{"compound": "ZrOsP", "space_group": "P-62m", "method": "r²SCAN", "cell volume per atom [Å3/atom]": 15}
{"compound": "NaInSe₂", "space_group": "R3̄m, no. 166", "method": "an independent-particle absorption spectrum (r2SCAN+rVV10, shifted to HSE06's gap)", "birefringence Δn at 589 nm": 0.194, "real part of the complex refractive index at 589 nm": 2.81, "calculated blueshift of the optical absorption onset from the electronic band gap [eV]": 0.61}